First-principles data

Ga-doped Ge (10^19 cm⁻³) grown at 700 °C was studied in VASP (PBEsol with hybrid band edges), where its log10 of the holes per cm³ equals 19.00, its log10 of the solubility per cm³ equals 20.49 and its supersaturation equals -0.721 eV.
Within our DFT code (r2SCAN), GaAs, doped with 10^19.35 cm⁻³ Be, grown at 480 °C with anion share 0.7 (remark: an upper limit) is found to have a log10 of the compensating charge per cm³ of 12.
BeInGaTe4 in I-4 was studied in r2SCAN+rVV10, where its volume equals 30.1 Å³/atom.
Within a learned potential, on slabs that it relaxed and DFT didn't, Zr2Si2TeS in P4mm (face: (0 0 1)) is found to have a mean surface energy of the equilibrium shape, from slabs that a learned potential relaxed and DFT didn't of 0.73 J/m², a share of the equilibrium shape on its main form of face, from slabs that a learned potential relaxed and DFT didn't of 67 %, a flatness of the equilibrium shape, from slabs that a learned potential relaxed and DFT didn't of 4.22, an elongation of the equilibrium shape, from slabs that a learned potential relaxed and DFT didn't of 1, a sphericity of the equilibrium shape, from slabs that a learned potential relaxed and DFT didn't of 0.67 and a share of the equilibrium shape on {001}, from slabs that a learned potential relaxed and DFT didn't of 67 %.
The (001) facet of Hf2CuSb3 in P-4m2, #115 was studied in r2SCAN+rVV10, where its surface energy equals 0.92 J/m2.
Within embedded-cluster CASCI(3,5) on r2SCAN orbitals, Cs2NaYF6:Cr³⁺ at 8 GPa is found to have a ²E level of 1.953 eV, a ⁴T2 absorption of 1.797 eV and an emission energy of 1.449 eV.
Within our DFT code (PBEsol), Al2O3: α-Al2O3 with 2 C, 1 O and 1 Si added, and 3 Al removed, in charge state +1, structure 62b2c9 is found to have an energy from the start of -8.53 eV.
Pd7Sb in Fm-3m, #225 was studied in r2SCAN, where its net magnetic moment equals 0.00 μB/atom.
Within r2SCAN+rVV10, lithium zirconium nitride (Li2ZrN2) in P-3m1, #164 is found to have a net magnetic moment of 0.00 μB/atom.
Within r2SCAN, BaMo4As2 in Cmmm, #65 is found to have a formation energy of -0.32 eV/atom.
Within our DFT code (r2SCAN), GaAs–GaP alloy (50% GaP) doped with Be to 10^18.5 cm⁻³, grown at 480 °C, anion share 0.6 and a hydrogen partial pressure of 10^−3.5 bar, with a post-growth anneal at 350 °C is found to have a log10 of the holes per cm³ of 18.49 and a supersaturation of -0.348 eV.
Within VASP (PBEsol with hybrid band edges), GaAs grown in a hydrogen ambient (10^−1 bar, 650 °C, anion share 0.8) with Be at a doping level of 10^17 cm⁻³ and given a post-growth anneal at 550 °C is found to have a log10 of the holes per cm³ of 16.98, an acceptor level of 0.0202 eV and a supersaturation of -1.03 eV.
Within HSE06, gamma-copper(I) iodide in F-43m, #216 is found to have a calculated band gap of 2.71 eV. In the lab, it shows a band gap of 2.95 eV (298 K).
Within r2SCAN, the (101) facet of Ca2ZnSi2O7 in P-421m, #113 is found to have an ionization energy of 6.06 eV.
Li on Be's site in ZnBe2S3 in Imm2 was studied in the study of a defect (r2SCAN, against HSE06's band edges, with one trapped carrier's self-interaction removed), where its defect's formation energy in mid-gap, under the growth that favours it equals -0.05 eV.
Y3Ni2In in Amm2, #38 was studied in PBE, where its net magnetic moment equals 0.00 μB/atom.
Pb2LaF7 in Imm2, #44 was studied in r2SCAN, where its calculated band gap equals 4.94 eV.
ZrTeSe4 in Cmc21, #36 was studied in optB86b-vdW, where its density equals 5.33 g/cm³ and its energy above competing phases equals 22 meV/atom.
Os3IrB4 in P-6m2, #187 was studied in r2SCAN, where its net magnetic moment equals 0.00 μB/atom.
anhydrite (calcium sulfate) was studied in r2SCAN+rVV10, where its hole self-trapping energy equals 0.74 eV and its depth of the self-trapped hole's level equals 2.12 eV.
Within r2SCAN, ScAu2Ga in Fm-3m is found to have a density of 11.93 g/cm³, an energy above competing phases of 63 meV/atom, a cohesive energy of 4.06 eV/atom and a states at Fermi level of 0.41 per eV per atom.
Within r2SCAN+rVV10, lithium hydrosulfide (LiHS) in Ama2, #40 is found to have a formation energy of -0.87 eV/atom. Experiment gives LiHS (phase not stated) a formation enthalpy of -0.869 eV/atom (298 K).
The (10-11) surface of Ba2CuO2I in R-3m was studied in r2SCAN+rVV10, where its surface energy equals 0.59 J/m2.
Within our DFT code (PBEsol), MoS2: monolayer MoS2 with 1 H added and 3 Mo removed, structure 7d6e51 is found to have an energy from the start of -1.78 eV.